pristine β-Si3N4(0001), C atom (bonded to 2 H and C, and to Si of the surface) of intact adsorbed GaEt3, at a coverage of 0.67/nm² / r2SCAN+rVV10 (remark: the surface is metastable, as it has a lower form; partly dissociated, with a bond stretched by over 18%; at best metastable, as a reacted form is lower) / shortest C–H bond length: 1.10 angstrom / d_max(C–H): 1.11 angstrom / length of the C–C bond: 1.53 angstrom / C–Si bond length to the surface: 1.89 angstrom / height relative to the topmost heavy atom of the surface before adsorption: 1.4 angstrom